| Crystal | Space group | System | Method | Remark | Result |
|---|---|---|---|---|---|
| Ba₈NBi₄F | C2/m | +0.5% uniaxial strain along [001] | DFT (LDA) | - | energy relative to the unstrained cell 0.175 meV/atom; uniaxial stress, positive in tension 0.317 GPa |
| ordered Sn₀.₂Si₀.₈C | P3m1 | +1% uniaxial strain along [1-100] | SevenNet-l3i5 (machine-learned potential) | - | energy relative to the unstrained cell 1.058 meV/atom; uniaxial stress, positive in tension 2.936 GPa |
| rhombohedral Sb | R-3m | -2% biaxial strain in the (0001) plane | PBE+D3 | - | energy relative to the unstrained cell 7.945 meV/atom; mean in-plane stress, positive in tension -1.851 GPa |
| Cd₇S₆Se | R3m | -0.5% biaxial strain in the (0001) plane | Stillinger-Weber (force field) | - | energy relative to the unstrained cell 0.534 meV/atom; mean in-plane stress, positive in tension -0.683 GPa |
| PbZnSSe | P3m1 | -1.5% uniaxial strain along [1-100] | PBE+D3(BJ) | - | energy relative to the unstrained cell 1.217 meV/atom; uniaxial stress, positive in tension -0.953 GPa |
| zincblende Si₀.₅Ge₀.₅ | - | +0.5% biaxial strain in the (001) plane | DFT (LDA) | - | energy relative to the unstrained cell 0.513 meV/atom; mean in-plane stress, positive in tension 0.777 GPa |
| Cd2ZnS2Se | Imm2 | +1% uniaxial strain along [100] | PET-OMat-S (machine-learned potential) | - | energy relative to the unstrained cell 0.451 meV/atom; uniaxial stress, positive in tension 0.562 GPa |
| ZrSb2 | Fddd | -1.5% biaxial strain in the (100) plane | DFT (PBE) | doubtful | energy relative to the unstrained cell 5.779 meV/atom |
| TaTiCo6Al4 | Pmm2 | -0.5% biaxial strain in the (001) plane | PET-OMat-S (machine-learned potential) | - | energy relative to the unstrained cell 0.343 meV/atom; mean in-plane stress, positive in tension -0.892 GPa |
| BaSrHfZrO₆ | F4̄3m | +1% biaxial strain in the (001) plane | DFT (PBE) | - | energy relative to the unstrained cell 2.870 meV/atom; mean in-plane stress, positive in tension 3.341 GPa |
| indium monosulfide | - | sheet, -1.6% uniaxial strain in its plane, at right angles to a shortest lattice vector | PET-OMAD-S+D3(BJ) (machine-learned potential) | - | energy relative to the unstrained cell 1.389 meV/atom; uniaxial stress, positive in tension -0.874 N/m |
| Zr2Te3 | R-3 | +0.5% uniaxial strain along [0001] | MACE-MPA-0 (machine-learned potential) | - | energy relative to the unstrained cell 0.126 meV/atom; uniaxial stress, positive in tension 0.283 GPa |
| MgCd₃Zn₂Te₆ | P3m1 | +2% biaxial strain in the (0001) plane, other dimensions held | DFT (PBEsol) | doubtful | energy relative to the unstrained cell 6.968 meV/atom |
| Y₂TaAsO₈ | Cm | -3% biaxial strain in the (100) plane, other dimensions held | DFT (PBE) | - | energy relative to the unstrained cell 30.64 meV/atom; mean in-plane stress, positive in tension -14.08 GPa |
| NbTi₃O₈ | P2/m | +1% biaxial strain in the (010) plane | DFT (PBE) | - | energy relative to the unstrained cell 2.039 meV/atom; mean in-plane stress, positive in tension 3.308 GPa |
| hcp Li | P63/mmc | +1% uniaxial strain along [11-20] | MEAM (force field) | - | energy relative to the unstrained cell 0.084 meV/atom; uniaxial stress, positive in tension 0.123 GPa |
| Ta₂NbGe₆ | C222 | +1% biaxial strain in the (010) plane | PET-OMat-S (machine-learned potential) | - | energy relative to the unstrained cell 3.176 meV/atom; mean in-plane stress, positive in tension 3.131 GPa |
| ordered W₀.₅Mo₀.₅Se₂ | P6̄m2 | -3.6% biaxial strain in the (0001) plane, other dimensions held | DFT (LDA) | - | energy relative to the unstrained cell 43.57 meV/atom; mean in-plane stress, positive in tension -10.49 GPa |
| ScGaO3 | R3c | -2% uniaxial strain along [0001] | DFT (PBEsol) | - | energy relative to the unstrained cell 2.761 meV/atom; uniaxial stress, positive in tension -3.874 GPa |
| boron nitride | F4̄3m | +2% biaxial strain in the (001) plane | MACE-MPA-0 (machine-learned potential) | - | energy relative to the unstrained cell 11.99 meV/atom; mean in-plane stress, positive in tension 16.05 GPa |
| Sr₂TiSnO₆ | I4/m | +0.5% biaxial strain in the (001) plane | rigid-ion Morse (force field) | doubtful | energy relative to the unstrained cell 0.556 meV/atom; mean in-plane stress, positive in tension 1.374 GPa |
| potassium tetrachloropalladate | P4/mmm | +3.6% biaxial strain in the (100) plane | PET-OMAD-S (machine-learned potential) | - | energy relative to the unstrained cell 6.553 meV/atom; mean in-plane stress, positive in tension 0.947 GPa |
| ordered In₀.₄Ga₀.₆As | Imm2 | -2.4% biaxial strain in the (001) plane, other dimensions held | PET-OMAD-S (machine-learned potential) | - | energy relative to the unstrained cell 12.28 meV/atom; mean in-plane stress, positive in tension -3.505 GPa |
| ordered SnS₀.₅Se₁.₅ | Pm | +2.4% uniaxial strain along [001] | optB86b-vdW | - | energy relative to the unstrained cell 3.982 meV/atom; uniaxial stress, positive in tension 2.094 GPa |
| ordered W₀.₅Mo₀.₅O₃ | Pmm2 | +0.5% biaxial strain in the (010) plane | DFT (PBE) | - | energy relative to the unstrained cell 0.534 meV/atom; mean in-plane stress, positive in tension 1.494 GPa |
| BaCaTi₂O₆ | Imm2 | -1% biaxial strain in the (001) plane | rigid-ion Morse (force field) | doubtful | energy relative to the unstrained cell 2.749 meV/atom; mean in-plane stress, positive in tension -3.676 GPa |
| FeNiB₂ | P2₁/m | -0.8% uniaxial strain along [001] | PET-OMat-S (machine-learned potential) | - | energy relative to the unstrained cell 0.391 meV/atom; uniaxial stress, positive in tension -1.952 GPa |
| WSiC2 | P3m1 | +1.5% shear strain between [11-20] and [1-100] | SevenNet-l3i5 (machine-learned potential) | - | energy relative to the unstrained cell 0.573 meV/atom; shear stress 1.057 GPa |
| TiRuIrAl | P4mm | -1% uniaxial strain along [110] | PET-OMat-S (machine-learned potential) | - | energy relative to the unstrained cell 1.379 meV/atom; uniaxial stress, positive in tension -3.121 GPa |
| NaCuO | I4/mmm | -4.5% biaxial strain in the (100) plane | DFT (PBE) | - | energy relative to the unstrained cell 17.55 meV/atom; mean in-plane stress, positive in tension -4.074 GPa |
| rutile stannic oxide | P4₂/mnm | +1% biaxial strain in the (001) plane | MACE-MPA-0 (machine-learned potential) | - | energy relative to the unstrained cell 2.021 meV/atom; mean in-plane stress, positive in tension 2.548 GPa |
| praseodymium oxychloride | P4/nmm | -1.5% biaxial strain in the (001) plane | SevenNet-0 (machine-learned potential) | - | energy relative to the unstrained cell 3.178 meV/atom; mean in-plane stress, positive in tension -1.771 GPa |